First-principles data

According to r2SCAN, N on O's site with added H near the interface of amorphous HfO2 on amorphous In2O3 (2.3 Å into the amorphous In2O3 from interface 1) (remark: one site in one model; the glass itself may hold the carrier; the passivant doesn't stay bonded at the defect; includes a wider rearrangement of the stack; its depth differs with its charge; the same calculation in HSE06 missed its lab check) has a defect level (+6/0) above E_V of a-In₂O₃ of 1.03 eV.